{"compound": "Cs2Rb2IBr3", "space_group": "Cm, no. 8", "method": "HSE06", "remark": "doubtful: it includes the strain energy of another functional's geometry", "mixing energy relative to CsRbBr2 and CsRbI2 in the P-6m2 structure [meV atom⁻¹]": 6.006}